Relaxed structures from a DFT study of S on O's site near the interface of amorphous HfO2 on monolayer MoS2

They can include metastable forms and reference structures, such as a clean host or a free molecule. Learned potentials proposed many of the starting structures, and made any amorphous part.

A periodic cell (H8Hf46Mo16O95S33, charge +4), relaxed in r2SCAN+rVV10:
198
Lattice="12.6898 0 0 0 10.9897 0 0 0 19.6023" pbc="T T T"
S 3.106 1.345 1.426
S 3.122 6.816 1.447
S 1.518 9.579 1.441
S 12.611 1.335 1.483
S 6.319 1.361 1.525
S 1.51 4.066 1.463
S 4.723 4.095 1.466
S 7.897 4.106 1.546
S 11.033 4.08 1.51
S 6.327 6.844 1.518
S 9.462 6.835 1.524
S 12.621 6.824 1.462
S 4.701 9.563 1.471
S 7.872 9.613 1.529
S 11.029 9.595 1.487
S 9.477 1.364 1.566
Mo 1.528 0.426 3.002
Mo 4.663 0.407 2.99
Mo 3.12 3.165 2.999
Mo 12.634 3.158 3.045
Mo 1.534 5.907 3
Mo 4.704 5.924 3.021
Mo 3.104 8.655 2.997
Mo 6.272 8.678 3.048
Mo 12.63 8.658 3.008
Mo 7.9 0.426 3.083
Mo 11.063 0.419 3.072
Mo 6.283 3.215 3.061
Mo 9.467 3.189 3.104
Mo 7.881 5.933 3.09
Mo 11.056 5.922 3.052
Mo 9.467 8.671 3.058
S 3.113 1.333 4.545
S 6.229 1.33 4.541
S 3.107 6.834 4.55
S 1.532 9.577 4.547
S 12.672 1.326 4.593
S 1.551 4.079 4.558
S 4.674 4.106 4.583
S 11.079 4.105 4.618
S 9.481 6.847 4.624
S 12.669 6.831 4.563
S 6.263 6.856 4.599
S 4.661 9.585 4.571
S 7.861 9.57 4.598
S 11.07 9.556 4.584
S 9.486 1.342 4.664
S 7.861 4.109 4.651
S 6.213 1.063 6.522
H 8.067 10.277 6.793
H 8.625 3.435 7.238
H 10.521 7.284 7.188
O 1.865 1.929 7.259
O 11.48 2.54 7.299
H 5.725 5.443 7.345
O 11.43 10.636 7.285
O 11.453 7.428 7.405
O 8.722 10.612 7.412
O 6.231 6.25 7.521
Hf 10.195 1.115 7.572
O 1.053 4.738 7.639
O 3.113 6.584 7.646
O 1.258 9.599 7.839
O 4.794 3.79 7.88
O 8.495 2.887 8.03
O 3.704 10.011 7.965
Hf 0.432 2.87 8.347
Hf 3.055 4.684 8.35
O 10.475 4.947 8.335
Hf 2.113 0.339 8.357
Hf 11.997 9.178 8.436
O 7.064 8.856 8.483
Hf 12.236 5.788 8.61
Hf 2.667 8.173 8.625
Hf 6.299 2.82 8.718
Hf 5.444 9.953 8.875
O 6.566 0.716 9.026
O 0.743 7.459 9.062
O 0.351 1.076 9.296
Hf 6.698 6.884 9.301
O 8.646 6.453 9.441
Hf 8.574 9.95 9.427
O 9.9 0.638 9.458
O 4.757 8.021 9.509
O 10.164 8.803 9.473
O 2.349 3.196 9.602
O 6.954 4.574 9.594
Hf 9.117 4.419 9.65
O 12.652 4.208 9.916
O 3.161 5.526 10.196
O 2.534 0.199 10.315
O 12.604 9.669 10.336
O 5.339 2.618 10.461
O 11.628 6.526 10.475
O 10.512 3.159 10.64
O 2.509 8.294 10.725
O 5.184 10.484 10.742
O 7.876 2.612 10.838
O 7.889 8.497 10.885
Hf 9.663 7.322 11.044
Hf 0.515 0.527 11.244
O 5.92 6.234 11.159
Hf 0.314 7.909 11.208
O 8.129 10.954 11.21
Hf 9.635 1.539 11.309
Hf 4.039 6.983 11.336
Hf 6.348 1.067 11.427
Hf 2.379 3.97 11.495
O 9.709 5.322 11.454
Hf 6.247 4.175 11.631
Hf 11.644 4.643 11.697
Hf 3.426 10.223 11.863
O 0.949 5.42 11.972
O 1.186 2.297 12.116
O 11.401 0.738 12.183
O 11.106 8.274 12.162
O 4.312 4.234 12.336
O 4.617 8.627 12.502
O 1.483 10.282 12.511
Hf 7.664 9.314 12.777
O 4.123 0.747 12.855
O 6.309 2.466 13.022
O 8.734 7.41 13.039
O 0.984 7.901 13.045
O 7.638 4.693 13.054
O 3.195 6.535 13.149
O 6.571 10.907 13.2
O 9.189 1.716 13.276
O 11.744 3.571 13.421
O 9.371 9.867 13.496
O 2.209 4.032 13.713
O 11.641 6.157 13.669
Hf 1.219 6.081 14.016
Hf 10.509 7.962 14.103
Hf 10.58 0.39 14.15
Hf 0.768 2.601 14.193
O 5.459 5.965 14.225
Hf 7.973 3.046 14.312
Hf 7.493 6.31 14.426
Hf 4.445 7.757 14.356
O 6.611 8.336 14.398
Hf 1.029 9.471 14.414
Hf 5.33 0.923 14.457
Hf 4.067 4.487 14.489
O 11.678 9.64 14.559
O 1.182 0.562 14.701
O 2.993 9.135 14.842
O 4.195 2.503 15.152
Hf 11.009 4.795 15.199
O 9.432 6.176 15.167
O 11.885 1.749 15.38
O 0.378 4.581 15.367
O 0.781 7.556 15.389
O 6.936 1.805 15.535
O 9.628 3.271 15.478
O 7.245 4.551 15.547
O 2.872 5.869 15.496
O 5.133 10.342 15.664
O 9.599 0.562 15.841
O 9.385 8.728 15.892
O 1.696 2.612 16.16
O 11.424 6.572 16.428
O 4.681 7.839 16.378
O 7.286 6.969 16.508
O 4.705 4.508 16.632
Hf 6.507 8.934 16.574
Hf 0.712 0.73 16.75
O 1.069 9.69 16.657
Hf 3.324 9.536 16.86
Hf 10.659 2.107 17.06
Hf 3.656 2.469 17.131
Hf 9.602 7.114 17.128
O 11.259 4.103 17.191
O 7.519 10.542 17.194
O 2.767 0.541 17.341
Hf 0.655 4.003 17.338
Hf 6.608 5.098 17.349
Hf 0.264 7.748 17.269
O 11.496 0.139 17.45
Hf 9.698 10.188 17.372
Hf 7.167 1.569 17.502
Hf 3.216 6.004 17.479
O 2.5 7.941 17.824
O 5.23 1.547 17.943
O 1.058 5.945 17.893
O 11.062 8.47 17.964
O 12.659 2.227 18.055
O 2.683 4.012 18.107
O 5.103 9.492 18.144
O 9.164 1.312 18.227
O 7.193 3.45 18.183
O 8.597 5.651 18.248
O 8.45 8.532 18.299
O 5.071 6.167 18.536
H 5.286 10.393 18.461
H 8.992 4.834 18.574
H 5.236 7.066 18.851
H 8.373 8.325 19.235

A periodic cell (H8Hf46Mo16O95S33, charge +2), relaxed in r2SCAN+rVV10:
198
Lattice="12.6898 0 0 0 10.9897 0 0 0 19.6023" pbc="T T T"
S 4.274 1.322 1.438
S 5.874 4.068 1.427
S 4.249 6.839 1.446
S 2.691 9.581 1.45
S 1.088 1.327 1.491
S 7.477 1.334 1.465
S 10.646 1.348 1.549
S 2.659 4.066 1.47
S 9.075 4.074 1.504
S 12.209 4.071 1.5
S 1.096 6.831 1.462
S 7.486 6.842 1.463
S 10.637 6.826 1.48
S 5.875 9.579 1.485
S 9.053 9.611 1.515
S 12.218 9.596 1.479
Mo 2.693 0.414 3.016
Mo 5.868 0.423 3.014
Mo 4.277 3.16 2.987
Mo 7.453 3.171 3.018
Mo 2.691 5.907 3.009
Mo 5.864 5.918 2.969
Mo 9.045 5.915 3.041
Mo 12.224 5.915 3.041
Mo 1.118 8.657 3.021
Mo 4.279 8.665 3.013
Mo 7.445 8.659 3.034
Mo 10.646 8.657 3.032
Mo 9.037 0.436 3.07
Mo 12.226 0.407 3.078
Mo 1.107 3.157 3.057
Mo 10.64 3.18 3.092
S 4.277 1.334 4.55
S 5.843 4.111 4.513
S 4.293 6.821 4.542
S 1.13 1.318 4.605
S 7.426 1.352 4.594
S 2.726 4.081 4.579
S 9.016 4.093 4.611
S 12.237 4.108 4.622
S 1.137 6.826 4.583
S 7.426 6.819 4.573
S 10.629 6.829 4.593
S 12.235 9.54 4.586
S 2.705 9.573 4.579
S 5.858 9.581 4.587
S 9.033 9.551 4.567
S 10.628 1.332 4.659
H 9.054 10.148 6.616
H 11.421 7.282 6.913
O 6.84 3.376 7.06
O 2.577 1.9 7.24
H 9.246 3.309 7.204
S 5.232 2.846 7.297
O 12.137 10.621 7.317
O 12.248 2.543 7.369
O 12.247 7.416 7.4
O 9.353 10.687 7.362
Hf 10.937 1.125 7.529
O 3.547 6.781 7.485
H 6.437 4.989 7.557
O 1.774 4.801 7.663
O 1.931 9.619 7.934
O 9.319 2.811 8.039
O 5.945 5.715 8.013
O 4.403 9.988 7.964
Hf 3.81 4.939 8.226
Hf 1.236 2.897 8.325
Hf 2.849 0.334 8.354
O 11.213 4.941 8.398
O 7.696 8.692 8.419
Hf 12.653 9.172 8.478
Hf 0.258 5.808 8.622
Hf 3.293 8.195 8.716
Hf 7.262 2.526 8.853
Hf 6.115 9.827 8.888
O 7.384 0.492 8.994
O 1.385 7.486 9.16
O 1.118 1.132 9.325
Hf 7.226 6.747 9.298
O 10.542 0.615 9.425
O 9.214 6.418 9.374
O 10.782 8.798 9.426
Hf 9.167 9.964 9.363
O 3.173 3.328 9.474
O 5.39 7.968 9.529
Hf 9.798 4.413 9.645
O 7.635 4.507 9.613
O 0.809 4.212 10.04
O 3.668 5.753 10.057
O 3.236 0.161 10.32
O 0.559 9.68 10.381
O 6.032 2.534 10.49
O 12.239 6.521 10.454
O 8.552 2.511 10.716
O 11.193 3.173 10.656
O 5.862 10.438 10.735
O 8.506 8.505 10.843
O 3.179 8.304 10.859
Hf 10.262 7.34 10.975
Hf 1.205 0.522 11.245
O 6.594 6.245 11.15
O 8.78 10.923 11.224
Hf 10.322 1.504 11.267
Hf 2.83 4.057 11.318
Hf 0.929 7.883 11.255
O 10.325 5.338 11.428
Hf 4.661 6.878 11.441
Hf 6.959 1 11.525
Hf 6.825 4.151 11.594
Hf 12.266 4.689 11.71
Hf 4.092 10.157 11.856
O 1.557 5.606 11.967
O 1.846 2.338 12.065
O 4.852 4.495 12.13
O 11.703 8.264 12.119
O 12.079 0.751 12.162
O 5.338 8.592 12.475
O 2.187 10.337 12.552
O 4.911 0.692 12.807
Hf 8.322 9.317 12.759
O 6.912 2.513 13.01
O 8.249 4.692 12.997
O 9.354 7.42 12.996
O 1.56 7.969 13.096
O 9.83 1.736 13.219
O 3.8 6.637 13.274
O 7.308 10.94 13.3
O 12.4 3.602 13.396
O 10.037 9.872 13.456
O 2.825 4.095 13.626
O 12.259 6.179 13.66
Hf 1.835 6.132 14.047
Hf 11.23 0.416 14.128
Hf 11.124 7.992 14.078
Hf 1.421 2.644 14.172
O 6.074 6.007 14.174
Hf 8.609 3.061 14.279
Hf 8.125 6.315 14.389
Hf 5.144 7.857 14.384
O 7.279 8.349 14.408
Hf 1.664 9.515 14.442
Hf 5.976 0.923 14.508
Hf 4.657 4.555 14.467
O 12.311 9.664 14.535
O 1.823 0.604 14.693
O 3.624 9.152 14.847
O 4.806 2.531 15.078
O 10.067 6.205 15.134
Hf 11.631 4.819 15.204
O 12.521 1.787 15.342
O 1 4.601 15.345
O 10.261 3.294 15.436
O 1.41 7.586 15.425
O 7.575 1.837 15.519
O 7.878 4.565 15.488
O 3.435 5.798 15.548
O 5.754 10.283 15.617
O 10.235 0.583 15.787
O 10.015 8.744 15.847
O 2.334 2.657 16.125
O 12.05 6.578 16.444
O 5.308 7.822 16.403
O 7.924 6.956 16.464
O 5.35 4.522 16.565
Hf 7.161 8.918 16.627
Hf 1.35 0.77 16.74
O 1.694 9.723 16.666
Hf 3.952 9.555 16.876
Hf 11.294 2.121 17.039
Hf 4.297 2.518 17.084
Hf 10.226 7.148 17.113
O 8.147 10.575 17.098
O 11.89 4.116 17.168
O 3.409 0.575 17.292
Hf 1.291 4.036 17.323
Hf 7.27 5.098 17.32
Hf 0.874 7.771 17.297
Hf 10.323 10.225 17.334
O 12.131 0.163 17.396
Hf 7.816 1.587 17.502
Hf 3.86 6.033 17.498
O 3.116 7.96 17.817
O 5.863 1.575 17.853
O 1.681 5.968 17.894
O 11.641 8.51 17.939
O 0.608 2.255 18.018
O 7.887 3.462 18.126
O 3.325 4.04 18.069
O 5.72 9.546 18.12
O 9.81 1.296 18.177
O 9.23 5.677 18.206
O 8.972 8.556 18.208
O 5.751 6.085 18.502
H 5.89 10.439 18.463
H 9.611 4.913 18.654
H 5.941 6.776 19.147
H 8.854 8.468 19.161

A periodic cell (H8Hf46Mo16O95S33), relaxed in r2SCAN+rVV10:
198
Lattice="12.6898 0 0 0 10.9897 0 0 0 19.6023" pbc="T T T"
S 1.181 1.557 1.45
S 4.355 1.557 1.411
S 7.543 1.557 1.427
S 2.754 4.311 1.449
S 5.957 4.294 1.419
S 12.305 4.296 1.45
S 10.725 7.042 1.426
S 1.193 7.056 1.431
S 4.347 7.068 1.443
S 7.544 7.058 1.429
S 2.786 9.806 1.423
S 9.136 9.833 1.45
S 12.312 9.816 1.425
S 10.729 1.567 1.479
S 9.15 4.287 1.458
S 5.955 9.819 1.462
Mo 2.772 0.647 2.983
Mo 12.302 0.632 3.02
Mo 5.948 0.657 2.995
Mo 9.121 0.657 3.006
Mo 1.193 3.385 3.018
Mo 4.359 3.393 2.964
Mo 7.538 3.389 2.988
Mo 10.731 3.392 3.028
Mo 2.778 6.141 2.998
Mo 5.947 6.136 2.97
Mo 9.131 6.14 2.983
Mo 12.308 6.136 2.997
Mo 1.203 8.885 2.984
Mo 4.369 8.896 2.996
Mo 7.536 8.887 2.991
Mo 10.734 8.881 2.973
S 4.345 1.577 4.516
S 5.934 4.309 4.519
S 9.132 4.321 4.531
S 7.53 7.047 4.54
S 4.377 7.057 4.54
S 10.711 7.055 4.537
S 9.136 9.781 4.515
S 12.314 9.772 4.54
S 1.192 1.544 4.56
S 10.697 1.545 4.598
S 7.527 1.571 4.556
S 2.8 4.306 4.561
S 12.312 4.321 4.579
S 1.207 7.057 4.554
S 2.783 9.808 4.553
S 5.957 9.811 4.562
H 8.413 3.781 6.679
H 9.165 10.111 6.708
O 7.478 3.69 6.875
H 11.378 7.329 6.961
O 2.36 1.835 7.198
O 12.09 2.474 7.333
H 6.021 4.436 7.264
O 11.81 10.589 7.349
S 5.378 1.215 7.412
O 12.219 7.442 7.423
O 9.099 10.765 7.418
O 3.611 6.549 7.508
O 1.587 4.654 7.615
Hf 10.653 1.235 7.677
O 1.903 9.597 7.931
O 5.443 4.175 8.013
O 4.344 9.652 8.11
Hf 2.952 0.307 8.298
Hf 1.043 2.745 8.341
Hf 3.556 4.725 8.301
O 9.269 2.681 8.379
O 11.18 4.904 8.366
Hf 12.631 9.25 8.44
O 7.604 8.811 8.527
Hf 7.132 2.677 8.63
Hf 0.205 5.768 8.613
Hf 6.166 10.227 8.639
Hf 3.323 8.015 8.727
O 1.378 7.402 9.154
O 7.573 0.655 9.299
O 1.019 0.994 9.313
O 9.266 6.406 9.378
O 3.039 3.117 9.521
O 5.359 7.489 9.532
O 10.744 8.753 9.487
Hf 9.162 9.964 9.45
O 10.563 0.534 9.55
Hf 9.749 4.331 9.585
O 7.588 4.571 9.663
Hf 7.366 6.991 9.665
O 0.759 4.171 10.038
O 3.506 5.583 10.119
O 3.156 0.122 10.294
O 6.041 2.549 10.448
O 0.51 9.604 10.398
O 12.232 6.461 10.484
O 11.187 3.107 10.633
O 5.805 10.411 10.576
O 3.181 8.196 10.847
O 8.424 8.371 10.876
Hf 10.315 7.259 11.005
O 8.528 2.573 11.069
Hf 1.164 0.432 11.228
Hf 0.941 7.829 11.225
Hf 10.271 1.502 11.338
O 8.83 10.813 11.323
Hf 6.963 0.984 11.403
Hf 2.786 3.946 11.351
O 10.304 5.264 11.432
O 6.683 6.228 11.416
Hf 4.672 6.702 11.414
Hf 6.88 4.08 11.602
Hf 12.226 4.607 11.702
Hf 4.084 10.067 11.745
O 1.508 5.475 12.018
O 1.761 2.247 12.09
O 4.84 4.462 12.121
O 12.05 0.688 12.221
O 11.711 8.201 12.168
O 5.314 8.503 12.429
O 2.178 10.225 12.518
O 4.814 0.59 12.778
Hf 8.303 9.264 12.799
O 9.349 7.347 13.017
O 6.82 2.445 13.058
O 8.27 4.612 13.07
O 1.55 7.865 13.086
O 7.228 10.864 13.225
O 9.829 1.628 13.325
O 3.783 6.548 13.308
O 12.327 3.522 13.415
O 10.009 9.778 13.538
O 2.813 3.975 13.626
O 12.222 6.103 13.692
Hf 1.811 6.04 14.047
Hf 11.108 7.899 14.11
Hf 11.226 0.314 14.159
Hf 1.364 2.558 14.163
Hf 8.568 2.958 14.292
O 6.047 5.942 14.251
Hf 5.123 7.804 14.337
Hf 5.918 0.86 14.431
Hf 8.099 6.227 14.395
O 7.264 8.29 14.414
Hf 1.655 9.426 14.406
Hf 4.639 4.476 14.455
O 12.305 9.555 14.583
O 1.769 0.515 14.679
O 3.604 9.085 14.85
O 4.77 2.457 15.087
Hf 11.589 4.731 15.205
O 10.03 6.127 15.169
O 0.959 4.504 15.338
O 12.487 1.704 15.37
O 1.418 7.502 15.424
O 7.527 1.732 15.528
O 10.213 3.214 15.487
O 7.852 4.479 15.52
O 3.378 5.648 15.566
O 5.747 10.232 15.612
O 10.219 0.491 15.832
O 9.972 8.672 15.898
O 2.299 2.56 16.124
O 12.03 6.521 16.427
O 5.274 7.76 16.371
O 7.886 6.89 16.484
O 5.322 4.435 16.596
Hf 7.129 8.851 16.604
Hf 1.317 0.683 16.735
O 1.679 9.641 16.669
Hf 3.928 9.466 16.864
Hf 11.257 2.045 17.056
Hf 4.268 2.429 17.083
Hf 10.207 7.073 17.131
O 11.864 4.049 17.181
O 8.113 10.489 17.166
O 3.382 0.491 17.293
Hf 1.262 3.95 17.311
Hf 7.233 5.026 17.325
Hf 0.859 7.694 17.288
O 12.109 0.085 17.437
Hf 10.296 10.149 17.38
Hf 7.776 1.512 17.501
Hf 3.824 5.933 17.488
O 3.097 7.869 17.817
O 5.831 1.509 17.89
O 1.649 5.881 17.899
O 0.58 2.179 18.022
O 11.642 8.428 17.96
O 7.852 3.391 18.143
O 3.288 3.942 18.079
O 5.691 9.427 18.125
O 9.774 1.232 18.203
O 9.201 5.608 18.217
O 8.977 8.468 18.26
O 5.707 6.056 18.5
H 5.875 10.306 18.493
H 9.577 4.826 18.638
H 5.879 6.844 19.03
H 8.831 8.282 19.193

A periodic cell (H8Hf46Mo16O95S33, charge +2), relaxed in HSE06+D3(BJ):
198
Lattice="12.6898 0 0 0 10.9897 0 0 0 19.6023" pbc="T T T"
S 1.058 1.013 1.515
S 4.246 1.008 1.503
S 7.433 1.02 1.531
S 2.647 3.752 1.519
S 5.838 3.764 1.512
S 12.178 3.771 1.528
S 1.068 6.516 1.518
S 4.23 6.516 1.53
S 10.596 6.526 1.547
S 2.663 9.251 1.512
S 12.178 9.271 1.535
S 10.598 1.028 1.575
S 9.023 3.781 1.553
S 7.437 6.528 1.559
S 5.841 9.244 1.556
S 9 9.272 1.604
Mo 2.65 0.095 3.038
Mo 4.244 2.842 3.045
Mo 2.655 5.589 3.049
Mo 5.83 0.1 3.061
Mo 9.001 0.122 3.102
Mo 12.192 0.1 3.084
Mo 1.076 2.844 3.063
Mo 7.419 2.856 3.064
Mo 10.607 2.874 3.089
Mo 5.83 5.593 3.052
Mo 9.013 5.609 3.092
Mo 12.189 5.605 3.066
Mo 1.081 8.342 3.058
Mo 4.241 8.343 3.072
Mo 7.405 8.342 3.111
Mo 10.612 8.348 3.088
S 1.088 1.012 4.596
S 4.22 1.002 4.561
S 7.397 1.032 4.609
S 10.605 1.044 4.627
S 2.672 3.765 4.588
S 5.82 3.767 4.583
S 9.001 3.776 4.618
S 12.206 3.791 4.599
S 1.093 6.512 4.597
S 4.241 6.495 4.586
S 7.401 6.498 4.624
S 10.61 6.516 4.621
S 2.656 9.263 4.597
S 5.811 9.27 4.627
S 9.008 9.254 4.616
S 12.208 9.255 4.6
H 9.022 10.138 6.644
H 11.418 7.408 6.941
O 2.335 2.035 7.14
H 9.18 3.444 7.092
O 12.067 10.702 7.238
H 6.408 5.393 7.35
O 9.256 10.751 7.348
S 5.26 1.901 7.373
O 12.091 2.637 7.38
O 12.257 7.546 7.389
Hf 10.851 1.17 7.466
O 3.525 6.864 7.583
O 1.775 4.899 7.684
O 5.431 3.531 7.806
O 9.136 2.953 7.927
O 5.995 6.021 7.947
O 4.419 10.105 7.925
O 1.958 9.864 7.951
Hf 2.938 0.611 8.328
Hf 1.093 3.009 8.3
Hf 3.8 4.99 8.268
O 11.227 5.076 8.408
Hf 0.001 9.325 8.442
O 7.665 8.855 8.458
Hf 0.277 5.952 8.633
Hf 3.289 8.394 8.671
Hf 7.138 2.649 8.837
Hf 6.108 10.025 8.911
O 1.365 7.67 9.127
O 7.485 0.614 9.176
O 1.132 1.284 9.328
Hf 7.232 6.917 9.321
O 10.525 0.729 9.38
O 9.196 6.522 9.37
O 10.8 8.9 9.411
Hf 9.179 10.065 9.381
O 3.147 3.376 9.456
Hf 9.783 4.515 9.617
O 7.588 4.609 9.569
O 5.381 8.156 9.553
O 0.786 4.345 10.016
O 3.734 5.749 10.109
O 3.231 0.294 10.319
O 0.528 9.829 10.36
O 6.059 2.612 10.489
O 12.282 6.648 10.474
O 11.199 3.294 10.62
O 8.581 2.634 10.678
O 3.153 8.416 10.795
O 5.855 10.604 10.767
O 8.521 8.601 10.852
Hf 10.292 7.443 10.959
O 6.543 6.342 11.139
Hf 1.229 0.64 11.219
Hf 10.371 1.622 11.241
Hf 0.929 8.059 11.239
O 8.891 0.013 11.268
Hf 2.89 4.12 11.345
O 10.339 5.446 11.38
Hf 4.637 7.064 11.393
Hf 7.098 1.096 11.473
Hf 6.836 4.253 11.596
Hf 12.292 4.798 11.691
Hf 4.093 10.318 11.87
O 1.587 5.639 11.974
O 12.094 0.869 12.144
O 1.866 2.431 12.076
O 11.707 8.386 12.114
O 4.895 4.444 12.2
O 5.288 8.719 12.484
O 2.159 10.399 12.517
Hf 8.359 9.406 12.769
O 4.787 0.802 12.911
O 6.976 2.57 12.974
O 8.249 4.795 12.993
O 9.379 7.517 12.993
O 1.594 8.041 13.069
O 7.265 0.011 13.232
O 9.854 1.846 13.189
O 3.834 6.697 13.218
O 12.421 3.707 13.38
O 10.051 9.967 13.491
O 2.844 4.183 13.641
O 12.272 6.278 13.646
Hf 1.856 6.215 14.022
Hf 11.253 0.52 14.105
Hf 11.146 8.094 14.072
Hf 1.433 2.739 14.163
O 6.094 6.099 14.183
Hf 8.636 3.163 14.268
Hf 8.142 6.417 14.394
Hf 5.145 7.927 14.37
O 7.283 8.439 14.387
Hf 1.683 9.601 14.422
Hf 5.993 1.022 14.475
Hf 4.68 4.642 14.453
O 12.336 9.769 14.505
O 1.83 0.687 14.68
O 3.639 9.234 14.846
O 4.858 2.642 15.097
O 10.087 6.312 15.131
Hf 11.656 4.924 15.19
O 12.543 1.884 15.326
O 1.02 4.696 15.334
O 10.289 3.399 15.411
O 1.397 7.683 15.393
O 7.605 1.938 15.497
O 7.903 4.67 15.488
O 3.475 5.935 15.515
O 5.781 10.404 15.62
O 10.266 0.688 15.768
O 10.063 8.838 15.84
O 2.353 2.744 16.112
O 5.329 7.947 16.391
O 12.063 6.657 16.451
O 7.937 7.074 16.463
O 5.359 4.64 16.573
Hf 7.158 9.038 16.62
Hf 1.374 0.86 16.722
O 1.719 9.813 16.651
Hf 3.969 9.645 16.865
Hf 11.321 2.213 17.021
Hf 4.318 2.605 17.082
Hf 10.249 7.251 17.112
O 8.172 10.68 17.083
O 11.915 4.199 17.151
O 3.425 0.671 17.286
Hf 1.308 4.121 17.307
Hf 7.281 5.207 17.315
Hf 0.895 7.858 17.27
Hf 10.348 10.326 17.304
O 12.15 0.262 17.383
Hf 7.839 1.694 17.476
Hf 3.872 6.116 17.481
O 3.135 8.048 17.803
O 5.889 1.68 17.859
O 1.705 6.057 17.869
O 11.675 8.6 17.925
O 0.634 2.341 18.002
O 7.889 3.567 18.112
O 3.334 4.131 18.056
O 5.733 9.673 18.125
O 9.825 1.411 18.153
O 9.239 5.783 18.207
O 9.022 8.679 18.202
H 5.887 10.581 18.424
O 5.756 6.191 18.509
H 9.616 5.01 18.633
H 5.937 6.881 19.15
H 8.924 8.657 19.16
